First-principles data

Zr6O [P-31m, #162] by r2SCAN → square root of the c-axis mean-square displacement (MSD) of Zr at 298 K 0.072 Å, rms vibrational amplitude of zirconium in a direction perpendicular to c at 298 K 0.075 Å, square root of the c-axis mean-square displacement (MSD) of O at 298 K 0.075 Å, rms vibrational amplitude of oxygen in a direction perpendicular to c at 298 K 0.075 Å
AuAlSe2 [Ibam] by r²SCAN+rVV10 → Au rms displacement from equilibrium along a, ⟨u_a²⟩^(1/2), at 298 K 0.117 Å, root mean square displacement (RMSD) of Au along the crystallographic b axis at 298 K 0.157 Å, square root of the c-axis mean-square displacement (MSD) of Au at 298 K 0.131 Å, Al rms displacement from equilibrium along a, ⟨u_a²⟩^(1/2), at 298 K 0.116 Å, root mean square displacement (RMSD) of Al along the crystallographic b axis at 298 K 0.135 Å, square root of the c-axis mean-square displacement (MSD) of Al at 298 K 0.094 Å
La3CuSnS7 [P63, #173] by r2SCAN → square root of the c-axis mean-square displacement (MSD) of La at 298 K 0.103 Å, rms vibrational amplitude of lanthanum in a direction perpendicular to c at 298 K 0.088 Å, square root of the c-axis mean-square displacement (MSD) of Cu at 298 K 0.157 Å, rms vibrational amplitude of copper in a direction perpendicular to c at 298 K 0.095 Å, square root of the c-axis mean-square displacement (MSD) of Sn at 298 K 0.081 Å, rms vibrational amplitude of tin in a direction perpendicular to c at 298 K 0.100 Å
La3CdAlS7 [P63, #173] by r2SCAN → square root of the c-axis mean-square displacement (MSD) of La at 298 K 0.103 Å, rms vibrational amplitude of lanthanum in a direction perpendicular to c at 298 K 0.091 Å, square root of the c-axis mean-square displacement (MSD) of Cd at 298 K 0.096 Å, rms vibrational amplitude of cadmium in a direction perpendicular to c at 298 K 0.106 Å, square root of the c-axis mean-square displacement (MSD) of Al at 298 K 0.082 Å, rms vibrational amplitude of aluminum in a direction perpendicular to c at 298 K 0.097 Å
Cd2Sn2As3P [C2, #5] by r²SCAN+rVV10 → As rms displacement from equilibrium along a, ⟨u_a²⟩^(1/2), at 298 K 0.113 Å, root mean square displacement (RMSD) of As along the crystallographic b axis at 298 K 0.109 Å, square root of the c-axis mean-square displacement (MSD) of As at 298 K 0.108 Å, P rms displacement from equilibrium along a, ⟨u_a²⟩^(1/2), at 298 K 0.103 Å, root mean square displacement (RMSD) of P along the crystallographic b axis at 298 K 0.107 Å, square root of the c-axis mean-square displacement (MSD) of P at 298 K 0.107 Å
Bi2(SO4)(TeO3)2 [C2/c, #15] by r2SCAN → S rms displacement from equilibrium along a, ⟨u_a²⟩^(1/2), at 298 K 0.115 Å, root mean square displacement (RMSD) of S along the crystallographic b axis at 298 K 0.116 Å, square root of the c-axis mean-square displacement (MSD) of S at 298 K 0.103 Å, O rms displacement from equilibrium along a, ⟨u_a²⟩^(1/2), at 298 K 0.151 Å, root mean square displacement (RMSD) of O along the crystallographic b axis at 298 K 0.152 Å, square root of the c-axis mean-square displacement (MSD) of O at 298 K 0.134 Å
SmCo3Ga2 [P6/mmm, #191] by r2SCAN → square root of the c-axis mean-square displacement (MSD) of Sm at 298 K 0.099 Å, rms vibrational amplitude of samarium in a direction perpendicular to c at 298 K 0.078 Å, square root of the c-axis mean-square displacement (MSD) of Co at 298 K 0.071 Å, rms vibrational amplitude of cobalt in a direction perpendicular to c at 298 K 0.084 Å, square root of the c-axis mean-square displacement (MSD) of Ga at 298 K 0.075 Å, rms vibrational amplitude of gallium in a direction perpendicular to c at 298 K 0.086 Å
BaYAgTe2Se [Cmcm] by r²SCAN+rVV10 → Se rms displacement from equilibrium along a, ⟨u_a²⟩^(1/2), at 298 K 0.097 Å, root mean square displacement (RMSD) of Se along the crystallographic b axis at 298 K 0.108 Å, square root of the c-axis mean-square displacement (MSD) of Se at 298 K 0.095 Å
Sb4Se3 [R-3m, #166] by r²SCAN+rVV10 → square root of the c-axis mean-square displacement (MSD) of Sb at 298 K 0.171 Å, rms vibrational amplitude of antimony in a direction perpendicular to c at 298 K 0.114 Å, square root of the c-axis mean-square displacement (MSD) of Se at 298 K 0.142 Å, rms vibrational amplitude of selenium in a direction perpendicular to c at 298 K 0.106 Å
copper metaborate CuB2O4 by r2SCAN → square root of the c-axis mean-square displacement (MSD) of Cu at 298 K 0.066 Å, rms vibrational amplitude of copper in a direction perpendicular to c at 298 K 0.063 Å, square root of the c-axis mean-square displacement (MSD) of B at 298 K 0.059 Å, rms vibrational amplitude of boron in a direction perpendicular to c at 298 K 0.058 Å, square root of the c-axis mean-square displacement (MSD) of O at 298 K 0.064 Å, rms vibrational amplitude of oxygen in a direction perpendicular to c at 298 K 0.061 Å
Sr2AlGeP [P21/m, #11] by r²SCAN+rVV10 → Sr rms displacement from equilibrium along a, ⟨u_a²⟩^(1/2), at 298 K 0.122 Å, root mean square displacement (RMSD) of Sr along the crystallographic b axis at 298 K 0.102 Å, square root of the c-axis mean-square displacement (MSD) of Sr at 298 K 0.107 Å, Al rms displacement from equilibrium along a, ⟨u_a²⟩^(1/2), at 298 K 0.099 Å, root mean square displacement (RMSD) of Al along the crystallographic b axis at 298 K 0.104 Å, square root of the c-axis mean-square displacement (MSD) of Al at 298 K 0.115 Å
PdGeSeS2 [C2/m, #12] by r²SCAN+rVV10 → Se rms displacement from equilibrium along a, ⟨u_a²⟩^(1/2), at 298 K 0.137 Å, root mean square displacement (RMSD) of Se along the crystallographic b axis at 298 K 0.091 Å, square root of the c-axis mean-square displacement (MSD) of Se at 298 K 0.106 Å, S rms displacement from equilibrium along a, ⟨u_a²⟩^(1/2), at 298 K 0.152 Å, root mean square displacement (RMSD) of S along the crystallographic b axis at 298 K 0.090 Å, square root of the c-axis mean-square displacement (MSD) of S at 298 K 0.113 Å
Sr3B2Se6 [C2/c, #15] by r²SCAN+rVV10 → Se rms displacement from equilibrium along a, ⟨u_a²⟩^(1/2), at 298 K 0.119 Å, root mean square displacement (RMSD) of Se along the crystallographic b axis at 298 K 0.101 Å, square root of the c-axis mean-square displacement (MSD) of Se at 298 K 0.109 Å
BaTb2NiO5 [Immm] by r²SCAN+U → Ba rms displacement from equilibrium along a, ⟨u_a²⟩^(1/2), at 298 K 0.111 Å, root mean square displacement (RMSD) of Ba along the crystallographic b axis at 298 K 0.082 Å, square root of the c-axis mean-square displacement (MSD) of Ba at 298 K 0.085 Å, Tb rms displacement from equilibrium along a, ⟨u_a²⟩^(1/2), at 298 K 0.065 Å, root mean square displacement (RMSD) of Tb along the crystallographic b axis at 298 K 0.061 Å, square root of the c-axis mean-square displacement (MSD) of Tb at 298 K 0.057 Å
monoclinic LiYO2 by r2SCAN → O rms displacement from equilibrium along a, ⟨u_a²⟩^(1/2), at 298 K 0.083 Å, root mean square displacement (RMSD) of O along the crystallographic b axis at 298 K 0.079 Å, square root of the c-axis mean-square displacement (MSD) of O at 298 K 0.088 Å
ZnNiO2 [R-3m, #166] by r²SCAN+U → square root of the c-axis mean-square displacement (MSD) of Zn at 298 K 0.072 Å, rms vibrational amplitude of zinc in a direction perpendicular to c at 298 K 0.071 Å, square root of the c-axis mean-square displacement (MSD) of Ni at 298 K 0.063 Å, rms vibrational amplitude of nickel in a direction perpendicular to c at 298 K 0.063 Å, square root of the c-axis mean-square displacement (MSD) of O at 298 K 0.073 Å, rms vibrational amplitude of oxygen in a direction perpendicular to c at 298 K 0.073 Å
Na2Ca3B5O8(SO4)2(OH)2Cl [C2/c] by r2SCAN → H rms displacement from equilibrium along a, ⟨u_a²⟩^(1/2), at 298 K 0.144 Å, root mean square displacement (RMSD) of H along the crystallographic b axis at 298 K 0.206 Å, square root of the c-axis mean-square displacement (MSD) of H at 298 K 0.135 Å, B rms displacement from equilibrium along a, ⟨u_a²⟩^(1/2), at 298 K 0.069 Å, root mean square displacement (RMSD) of B along the crystallographic b axis at 298 K 0.077 Å, square root of the c-axis mean-square displacement (MSD) of B at 298 K 0.085 Å
Ba3MnNb2O9 [P-3m1] by r²SCAN+U → square root of the c-axis mean-square displacement (MSD) of O at 298 K 0.092 Å, rms vibrational amplitude of oxygen in a direction perpendicular to c at 298 K 0.092 Å
BaSrCa2Sb2O [I4mm] by r²SCAN+rVV10 → square root of the c-axis mean-square displacement (MSD) of Sb at 298 K 0.093 Å, rms vibrational amplitude of antimony in a direction perpendicular to c at 298 K 0.090 Å, square root of the c-axis mean-square displacement (MSD) of O at 298 K 0.115 Å, rms vibrational amplitude of oxygen in a direction perpendicular to c at 298 K 0.090 Å
KBC4N4 [I41/a, #88] by r2SCAN → square root of the c-axis mean-square displacement (MSD) of N at 298 K 0.212 Å, rms vibrational amplitude of nitrogen in a direction perpendicular to c at 298 K 0.199 Å
ordered Sr0.75Ca0.25Te [Cmmm, #65] by r²SCAN+rVV10 → Sr rms displacement from equilibrium along a, ⟨u_a²⟩^(1/2), at 298 K 0.107 Å, root mean square displacement (RMSD) of Sr along the crystallographic b axis at 298 K 0.108 Å, square root of the c-axis mean-square displacement (MSD) of Sr at 298 K 0.106 Å, Ca rms displacement from equilibrium along a, ⟨u_a²⟩^(1/2), at 298 K 0.114 Å, root mean square displacement (RMSD) of Ca along the crystallographic b axis at 298 K 0.115 Å, square root of the c-axis mean-square displacement (MSD) of Ca at 298 K 0.115 Å
stannite CuZn2InS4 [I-42m] by r2SCAN → square root of the c-axis mean-square displacement (MSD) of S at 298 K 0.094 Å, rms vibrational amplitude of sulfur in a direction perpendicular to c at 298 K 0.093 Å
InCr(BO3)2 [R-3] by r²SCAN+U → square root of the c-axis mean-square displacement (MSD) of O at 298 K 0.081 Å, rms vibrational amplitude of oxygen in a direction perpendicular to c at 298 K 0.065 Å
ordered SrTe0.75Se0.25 [P2/c, #13] by r²SCAN+rVV10 → Sr rms displacement from equilibrium along a, ⟨u_a²⟩^(1/2), at 298 K 0.107 Å, root mean square displacement (RMSD) of Sr along the crystallographic b axis at 298 K 0.107 Å, square root of the c-axis mean-square displacement (MSD) of Sr at 298 K 0.108 Å, Te rms displacement from equilibrium along a, ⟨u_a²⟩^(1/2), at 298 K 0.103 Å, root mean square displacement (RMSD) of Te along the crystallographic b axis at 298 K 0.102 Å, square root of the c-axis mean-square displacement (MSD) of Te at 298 K 0.103 Å
AuAlTe2 [Ibam, #72] by r²SCAN+rVV10 → Au rms displacement from equilibrium along a, ⟨u_a²⟩^(1/2), at 298 K 0.126 Å, root mean square displacement (RMSD) of Au along the crystallographic b axis at 298 K 0.183 Å, square root of the c-axis mean-square displacement (MSD) of Au at 298 K 0.220 Å, Al rms displacement from equilibrium along a, ⟨u_a²⟩^(1/2), at 298 K 0.127 Å, root mean square displacement (RMSD) of Al along the crystallographic b axis at 298 K 0.143 Å, square root of the c-axis mean-square displacement (MSD) of Al at 298 K 0.105 Å
TlSr2NbO6 [P21/c] by r2SCAN → Tl rms displacement from equilibrium along a, ⟨u_a²⟩^(1/2), at 298 K 0.069 Å, root mean square displacement (RMSD) of Tl along the crystallographic b axis at 298 K 0.068 Å, square root of the c-axis mean-square displacement (MSD) of Tl at 298 K 0.071 Å, Sr rms displacement from equilibrium along a, ⟨u_a²⟩^(1/2), at 298 K 0.089 Å, root mean square displacement (RMSD) of Sr along the crystallographic b axis at 298 K 0.090 Å, square root of the c-axis mean-square displacement (MSD) of Sr at 298 K 0.091 Å
epsilon-ferric oxyhydroxide by r²SCAN+U → Fe rms displacement from equilibrium along a, ⟨u_a²⟩^(1/2), at 298 K 0.061 Å, root mean square displacement (RMSD) of Fe along the crystallographic b axis at 298 K 0.067 Å, square root of the c-axis mean-square displacement (MSD) of Fe at 298 K 0.063 Å, O rms displacement from equilibrium along a, ⟨u_a²⟩^(1/2), at 298 K 0.072 Å, root mean square displacement (RMSD) of O along the crystallographic b axis at 298 K 0.071 Å, square root of the c-axis mean-square displacement (MSD) of O at 298 K 0.071 Å
CoInCrS3 [P21/m, #11] by r2SCAN → Cr rms displacement from equilibrium along a, ⟨u_a²⟩^(1/2), at 298 K 0.096 Å, root mean square displacement (RMSD) of Cr along the crystallographic b axis at 298 K 0.080 Å, square root of the c-axis mean-square displacement (MSD) of Cr at 298 K 0.089 Å, S rms displacement from equilibrium along a, ⟨u_a²⟩^(1/2), at 298 K 0.101 Å, root mean square displacement (RMSD) of S along the crystallographic b axis at 298 K 0.092 Å, square root of the c-axis mean-square displacement (MSD) of S at 298 K 0.099 Å
ordered GaSb0.5P0.5 [I-42d, #122] by r2SCAN → square root of the c-axis mean-square displacement (MSD) of Ga at 298 K 0.093 Å, rms vibrational amplitude of gallium in a direction perpendicular to c at 298 K 0.093 Å, square root of the c-axis mean-square displacement (MSD) of Sb at 298 K 0.089 Å, rms vibrational amplitude of antimony in a direction perpendicular to c at 298 K 0.087 Å, square root of the c-axis mean-square displacement (MSD) of P at 298 K 0.084 Å, rms vibrational amplitude of phosphorus in a direction perpendicular to c at 298 K 0.086 Å
Mo9Se11 [P63/m, #176] by r2SCAN → square root of the c-axis mean-square displacement (MSD) of Mo at 298 K 0.080 Å, rms vibrational amplitude of molybdenum in a direction perpendicular to c at 298 K 0.093 Å, square root of the c-axis mean-square displacement (MSD) of Se at 298 K 0.094 Å, rms vibrational amplitude of selenium in a direction perpendicular to c at 298 K 0.107 Å
Rb2SiS3 [C2/m] by r²SCAN+rVV10 → S rms displacement from equilibrium along a, ⟨u_a²⟩^(1/2), at 298 K 0.160 Å, root mean square displacement (RMSD) of S along the crystallographic b axis at 298 K 0.154 Å, square root of the c-axis mean-square displacement (MSD) of S at 298 K 0.147 Å
Sr6Sc2Al4O15 [C2, #5] by r2SCAN → Sr rms displacement from equilibrium along a, ⟨u_a²⟩^(1/2), at 298 K 0.087 Å, root mean square displacement (RMSD) of Sr along the crystallographic b axis at 298 K 0.093 Å, square root of the c-axis mean-square displacement (MSD) of Sr at 298 K 0.080 Å, Sc rms displacement from equilibrium along a, ⟨u_a²⟩^(1/2), at 298 K 0.063 Å, root mean square displacement (RMSD) of Sc along the crystallographic b axis at 298 K 0.061 Å, square root of the c-axis mean-square displacement (MSD) of Sc at 298 K 0.074 Å